Formula; Symmetry; System; Theory; Result
Hf3SSe2Te3; #146; nanosheet, 1-layer; HSE06+D3(BJ); IP 5.04 eV
BiPdAs; #198; -; HSE06; D(E) averaged from about 0.4 eV below to about 0.4 eV above E_F 0.329 states/eV per atom
RhYMg; #62; (001) facet, 12.7-Å-thick slab; r2SCAN; E_vac − E_F 3.12 eV
ordered NbMo0.5W0.5PtAl5; #42; -; PET-OMat-S (machine-learned potential); cell volume per atom 15.6 Å³ per atom
Nb2BGe; P63/mmc; -; optPBE-vdW; D(E) averaged from about 0.4 eV below to about 0.4 eV above E_F 0.477 states/eV per atom
GaIn5P6; #5; neutral vacancy on the P sublattice (VP) (site 1 of 3), vs. pure elements, 36 atoms/cell; r2SCAN; formation energy 2.85 eV
La3AuZn2; P4/mmm; (110) surface, 10.5 Å film; HSE06; D(E) averaged from about 0.2 eV below to about 0.2 eV above E_F 0.660 states/eV per atom
CoRh2; -; slab cut parallel to the (0001) plane, thickness ≈ 13 Å, indexed as {111} in the underlying cubic cell, Ir substituted for the outermost Rh; HSE12s; theoretical energy band gap 0.00 eV